DFT results

r²SCAN predicts that Mg at the [11̄00](112̄1) STGB in hcp Ru (tilt axis [11̄00], boundary plane (112̄1)) (solute in place of a boundary-plane Ru atom, 1 per 0.84 nm²) (remark: this method missed its lab check) has a segregation energy from a substitutional site in bulk Ru (negative if bound) of -0.49 eV.